Crystal, Symmetry, Case, Method, Result
LiCo2S4, Fd-3m, -, r2SCAN, formation energy -0.64 eV per atom
Be3CrO5H, P-3m1, -, r2SCAN+rVV10, lead of parallel spins over the best other order -154 meV per magnetic atom
PaUO4Cl2, P-1, -, r2SCAN+rVV10, largest atomic moment 0.84 μB; magnetisation 0.00 T; lead of parallel spins over the best other order -2 meV per magnetic atom
Na2LiAlF6, Fm-3m, -, r2SCAN, shear modulus 41 GPa; Young's modulus 102 GPa
H2SiO2, P4_332, -, r2SCAN, formation energy -1.80 eV per atom
Cs3AuSe, R3c, -, HSE06, theoretical least direct gap 2.38 eV
VFe4Zn3C, P4/mmm, -, PBE, formation energy 0.00 eV per atom
RbCuCl3 (rubidium copper trichloride), Pbcn, -, r2SCAN, spin polarisation of a current along its best direction 0.0 %; largest altermagnetic splitting 0.00 eV; mean altermagnetic splitting 0.000 eV; lead of the best altermagnetic order over the best other -0.2 meV per magnetic atom
ZrBr (zirconium(I) bromide), C2/m, -, PBE, formation energy -0.82 eV per atom
TiWC2, R-3m, -, r2SCAN+rVV10, formation energy -0.53 eV per atom
C4O4N2SBr2, C2/c, -, r2SCAN+D4, magnetic moment 0.00 μB per atom
MnV5O6, C2/m, -, r2SCAN+U, largest atomic moment 4.21 μB; magnetisation 0.19 T; lead of parallel spins over the best other order -257 meV per magnetic atom
K2CoH7, Cmcm, spin-unpolarized, r2SCAN, volume 12.4 Å³ per atom
Pr5Si3O12N, P6_3/m, -, r2SCAN, volume 13.8 Å³ per atom
IrTeBr, F-43m, -, r2SCAN+D4, magnetic moment 0.00 μB per atom
Sc2PtSi, Amm2, -, r2SCAN, magnetic moment 0.00 μB per atom
Ac2BiO3Br3, P21/m, -, r2SCAN, formation energy -2.62 eV per atom
AgSH (silver(I) hydrosulfide), P2_13, -, r2SCAN, volume 21.1 Å³ per atom
Ti4Se5, P-1, -, r2SCAN, magnetic moment 0.00 μB per atom
BaSrAgSb, F-43m, -, r2SCAN+rVV10, magnetic moment 0.00 μB per atom
K3AgO2, P42/mcm, -, HSE06, theoretical band gap 2.92 eV
Fe3OsO8, P-3m1, -, r2SCAN+U, theoretical band gap 0.00 eV
Ag4MoO4, P-4m2, spin-unpolarized, r2SCAN, formation energy -0.97 eV per atom
YAgO2, P63/mmc, -, r2SCAN, magnetic moment 0.00 μB per atom